DFT results

CaTi2O4 (Cmcm, no. 63), Mg dopant on a Ca site, 1 of 6 replaced; GFN1-xTB (tight binding); N(E) within ~0.4 eV of EF 0.902 states/eV per atom
Sc2C (P-3m1), Cd substituting for Sc, 1 in 18; rev-vdW-DF2; N(E) within ~0.4 eV of EF 0.766 states/eV per atom
RhPt3Pd3 (R-3, no. 148); DFT-r2SCAN; N(E) within ~0.4 eV of EF 1.554 states/eV per atom
MgScSe2 (P-3m1), Cl substituting for Se (next to 3 Mg and 3 Sc), 1 in 18; DFT-r2SCAN; N(E) within ~0.4 eV of EF 0.390 states/eV per atom
Sc4CN (P2/m, no. 10), neutral N monovacancy, calculated in a cell of 24 atoms; vdW-DF-C09; N(E) within ~0.4 eV of EF 0.890 states/eV per atom
Zr6GaAl (P-6m2, no. 187), neutral Ga antisite on the Zr site (site 1 of 2), calculated in a cell of 48 atoms; optB86b-vdW; N(E) within ~0.4 eV of EF 0.913 states/eV per atom
MoSi2-type Au2Al (I4/mmm); OFR2; N(E) within ~0.4 eV of EF 0.235 states/eV per atom
CaAg2IrF8 (P2/m, no. 10), neutral Ag monovacancy, calculated in a cell of 36 atoms; DFT-r2SCAN; N(E) within ~0.4 eV of EF 0.321 states/eV per atom; electron spin polarization in an energy window around EF -60.71 %; net spin magnetization integrated over the cell 3.999 Bohr magnetons; largest local magnetic moment (spin contribution) 0.575 Bohr magnetons
TaWS3Se (Cm); rev-vdW-DF2; N(E) within ~0.4 eV of EF 0.493 states/eV per atom
1T-NbTe2, Sn dopant on a Te site, with 25% tin; DFT (LDA); N(E) within ~0.4 eV of EF 0.602 states/eV per atom
La2ZrRh4Sb3 (P-4m2, no. 115); mBEEF; N(E) within ~0.4 eV of EF 0.701 states/eV per atom
IrNiSi (P4/nmm, no. 129); MS-B86bl; N(E) within ~0.4 eV of EF 0.825 states/eV per atom